reaction Al(hfac)Cl2* → AlCl2* + hfac* on Al/Cu-terminated η2-CuAl(001) (axes b < c < a), hfac: hexafluoroacetylacetonate / harmonic transition-state theory on rev-vdW-DF2 (remark: this method missed its lab check on barriers) / log₁₀ of the forward rate constant kf (s⁻¹) at 200 °C -2.0 / log₁₀ of the forward rate constant kf (s⁻¹) at 300 °C 0.7 / log₁₀ of the forward rate constant kf (s⁻¹) at 400 °C 2.7 / log10 of the reverse rate constant in s⁻¹ at 300 °C, per site at unit coverages 6.6 / reactive sticking coefficient at 300 °C (log10) 0.0
the reaction Al(N(CH3)2)(EtCp)* → Al(N(CH3)2)* + (EtCp)* on Al/Ru-terminated RuAl(110) / harmonic transition-state theory on RPBE//rev-vdW-DF2 (remark: an adsorbate's ring lies on the surface, and has nearly left its metal; the barrier may be far too high, as the top wasn't joined to the reactant; no saddle, as the path falls straight to the products) / log₁₀ of the forward rate constant kf (s⁻¹) at 200 °C 13.0 / log₁₀ of the forward rate constant kf (s⁻¹) at 300 °C 13.1 / log₁₀ of the forward rate constant kf (s⁻¹) at 400 °C 13.1
reaction MoO2(acac)2* → MoO2(CH3C(O)CC(CH3)O)(acac)* + H* on Mo(110) precovered with 9.1 NH per nm², 1.75 nm² cell, acac: acetylacetonate / harmonic transition-state theory on optB88-vdW//rev-vdW-DF2 (remark: the same calculation in rev-vdW-DF2 missed its lab check on clean surfaces' barriers; the layer rearranges into a higher form than its reference, and a lower one may exist; the layer has a lower arrangement that the search missed; may be too fast, as any rise to the separated fragments isn't counted) / log₁₀ of the forward rate constant kf (s⁻¹) at 200 °C 4.8 / log₁₀ of the forward rate constant kf (s⁻¹) at 300 °C 6.3 / log₁₀ of the forward rate constant kf (s⁻¹) at 400 °C 7.3
the reaction CH3N(CH3)CH2CH2NCH3* → CH3N(CH3)CH2CHNCH3* + H* on Al-terminated NiAl(100) / harmonic transition-state theory on r2SCAN+rVV10//rev-vdW-DF2 (remark: the same calculation in rev-vdW-DF2 missed its lab check on barriers) / log₁₀ of the forward rate constant kf (s⁻¹) at 200 °C 4.9 / log₁₀ of the forward rate constant kf (s⁻¹) at 300 °C 6.4 / log₁₀ of the forward rate constant kf (s⁻¹) at 400 °C 7.5 / log10 of the reverse rate constant in s⁻¹ at 300 °C, per site at unit coverages -1.2
the reaction CH3OH* → CH3* + OH* on Ir(111) precovered with 1.9 (Cp) per nm², 1.61 nm² cell / harmonic transition-state theory on r2SCAN+rVV10//rev-vdW-DF2 (remark: the same calculation in rev-vdW-DF2 missed its lab check on clean surfaces' barriers; the layer has a lower arrangement that the search missed) / log₁₀ of the forward rate constant kf (s⁻¹) at 200 °C -7.6 / log₁₀ of the forward rate constant kf (s⁻¹) at 300 °C -4.2 / log₁₀ of the forward rate constant kf (s⁻¹) at 400 °C -1.8 / log10 of the reverse rate constant in s⁻¹ at 300 °C, per site at unit coverages -6.7 / log10 γ (reaction probability per gas-phase collision with the surface, no blocking by the layer, 300 °C) -14.3
reaction SiN(C(CH3)(NCH3))(CH3)* → Me-amd* + Si* on Ni/Si-terminated NiSi(010) (axes b < a < c), Me-amd: N,N'-dimethylacetamidinate / harmonic transition-state theory on RPBE//rev-vdW-DF2 / log₁₀ of the forward rate constant kf (s⁻¹) at 200 °C 6.7 / log₁₀ of the forward rate constant kf (s⁻¹) at 300 °C 7.7 / log₁₀ of the forward rate constant kf (s⁻¹) at 400 °C 8.4 / log10 of the reverse rate constant in s⁻¹ at 300 °C, per site at unit coverages 5.4
H2O* → OH* + H* on acac-precovered Ru(10-15) (1.8 acac/nm²), 1.69 nm² cell, acac: acetylacetonate / harmonic transition-state theory on r2SCAN+rVV10//rev-vdW-DF2 (remark: the same calculation in rev-vdW-DF2 missed its lab check on clean surfaces' barriers) / log₁₀ of the forward rate constant kf (s⁻¹) at 200 °C 3.0 / log₁₀ of the forward rate constant kf (s⁻¹) at 300 °C 4.8 / log10 of the reverse rate constant in s⁻¹ at 300 °C, per site at unit coverages -1.2
the reaction AlClI2* → AlI2* + Cl* on Al/Co-terminated CoAl(110) precovered with 6.6 Cl per nm², 0.91 nm² cell / harmonic transition-state theory on r2SCAN+rVV10//rev-vdW-DF2 (remark: the same calculation in rev-vdW-DF2 missed its lab check on clean surfaces' barriers; the energy of spin polarization is rev-vdW-DF2's; the layer rearranges into a higher form than its reference, and a lower one may exist; the program warned about an electronic state; no saddle was found on the path; the slab's lower magnetic state isn't used; may be too fast, as any rise to the separated fragments isn't counted) / log₁₀ of the forward rate constant kf (s⁻¹) at 200 °C 6.6 / log₁₀ of the forward rate constant kf (s⁻¹) at 300 °C 7.8 / log₁₀ of the forward rate constant kf (s⁻¹) at 400 °C 8.7